First-principles data

1. amorphous HfO2 between Ru(0001) electrodes, Hf atom (bonded to 5 O at 2.02 to 2.11 Å and 1 Ru at 2.82 Å; 2.7 Å into the amorphous HfO2 from the electrode's outer plane) in a stack: PBEsol ΔSCF on r²SCAN geometries (remark: atoms' shifts narrowly missed their lab check; one small model of the interface; the stack has a lower, rebuilt form; the oxide's binding energies are probably too high) difference of the Hf 4f binding energy from that of gaseous HfF4 (the solid's counted from the Fermi level, and the gas's from the vacuum level) -9.35 eV
2. W(110)/a-HfO₂/W(110) stack with 6.2 extra O atoms per nm², Hf atom (bonded to 6 O at 2.01 to 2.16 Å; 3.4 Å into the amorphous HfO2 from the electrode's outer plane) in a stack: PBEsol ΔSCF on r²SCAN geometries (remark: atoms' shifts narrowly missed their lab check; one small model of the interface; the stack has a lower, rebuilt form; a final state screened by an electron from the metal, up to 1 eV under the poorly screened one; the oxide's binding energies are probably too high) difference of the Hf 4f binding energy from that of gaseous HfF4 (the solid's counted from the Fermi level, and the gas's from the vacuum level) -8.34 eV
3. TiN(001)/m-HfO₂(010)/TiN(001) stack with 3.7 extra O atoms per nm², Hf atom (bonded to 6 O at 1.98 to 2.40 Å; 3.4 Å into the monoclinic HfO2(010) from the electrode's outer plane) in a stack: r²SCAN ΔSCF (remark: atoms' shifts narrowly missed their lab check; one small model of the interface; the oxide's binding energies are probably too high) difference of the Hf 4f binding energy from that of gaseous HfF4 (the solid's counted from the Fermi level, and the gas's from the vacuum level) -8.69 eV